Simulation summary

Within PBEsol on HSE06 geometries, a silicon-on-nitrogen antisite defect adjacent to a silicon-on-nitrogen antisite defect (SiN–SiN) in β-Si3N4 (charge -1, spin 1/2, on the N site with 3 Si at a mean 1.73 Å and the N site with 3 Si at a mean 1.73 Å, about C1 symmetry, nucleus: Si with 4 N at 1.73 to 1.74 Å, 5.29 Å from the atom with the most spin) (remark: this charge is never the stable one; the isotropic part lacks core polarization) is found to have a ²⁹Si Fermi contact term of -33.7 MHz and an axial spin-dipolar term b of the ²⁹Si A-tensor (A∥ = a_iso + 2b) of -1.71 MHz.